DFT results

With DFT-PBEsol, we obtain for Pb substituting for In (site 5 of 7) in In7P6Sb (Cm) (1 in 21) a substitution energy E_sub of 1.20 eV. With DFT (LDA), we obtain for a (001)-oriented slab of InZn₃ (thickness ≈ 8 Å, Al substituted for the outermost In) a workfunction of 4.29 eV. With SOGGA, we obtain for a copper dopant on a calcium site (site 3 of 3) in breyite (calcium metasilicate) (No. 2) (1 out of 6) a substitution energy E_sub of 6.73 eV. Calculations on 4H-germanium(101̄1) surface (10.9-Å-thick slab passivated with hydrogen) with DFT (LDA) yield a calculated direct band gap of 0.752 eV. Calculations on Zn₃Ag₉La (No. 2) with N12 yield a D(E) averaged from about 0.4 eV below to about 0.4 eV above EF of 0.434 states/eV per atom. With r²SCAN+D3(BJ), we obtain for the (11-20) surface of CaCu2Al (R-3m) (12.6 Å film) a workfunction of 4.07 eV. With DFT (LDA), we obtain for Y3Pt2Ni (P21/m) a D(E) averaged from about 0.4 eV below to about 0.4 eV above EF of 0.651 states/eV per atom. With DFT-PBEsol, we obtain for the (100) surface of Mg2Cd2HgTe5 (Imm2) (6.9 Å film) a surface energy per unit area of 0.30 J m⁻². Calculations on I substituting for Se (site 3 of 4) in 6R-TaSe2 (R3m) (1 in 16) with HISS yield a D(E) averaged from about 0.4 eV below to about 0.4 eV above EF of 0.346 states/eV per atom. With DFT-PBEsol, we obtain for a gallium dopant on an aluminum site in AlAgBaH₆ (No. 216) (1 out of 4) a length of lattice vector a of 7.661 angstrom, a ⟨dNN⟩ (dopant site, 6-fold coordination) of 1.822 angstrom and a per-atom volume change ΔV/V0 of -0.199 %. With DFT-r2SCAN, we obtain for ordered Ga₀.₅Al₀.₅Bi(112̄0) surface (No. 160) (9.0 Å thick) an ionization potential of 4.36 eV. Calculations on LaCO(010) surface (No. 12) (4.0 Å thick) with DFT-r2SCAN yield an E_vac − E_CBM of 1.17 eV. With r²SCAN+D3(BJ), we obtain for a neutral beryllium antisite on the arsenic site in BeK₄As₂ (No. 166) (49-atom supercell) a total spin magnetic moment of the cell of 3 Bohr magnetons and a largest local magnetic moment (spin contribution) of 0.376 Bohr magnetons. With DFT-r2SCAN, we obtain for a neutral tantalum monovacancy (8-fold site) in ZnRu₅Ta₄ (No. 123) (40-atom supercell) a mean radial displacement of the defect's first coordination shell (positive outward) of -0.022 angstrom and a displacement d_max of the most displaced host atom of 0.087 angstrom. With vdW-DF2, we obtain for RhWV₂(110) surface (No. 123) (6.4 Å thick) a D(E) averaged from about 0.2 eV below to about 0.2 eV above EF of 1.381 states/eV per atom. With DFT-r2SCAN, we obtain for a neutral zinc monovacancy in Zn₂Pt₇Ca₃ (No. 12) (36-atom supercell) a mean radial displacement of the defect's first coordination shell (positive outward) of -0.029 angstrom and a displacement d_max of the most displaced host atom of 0.276 angstrom.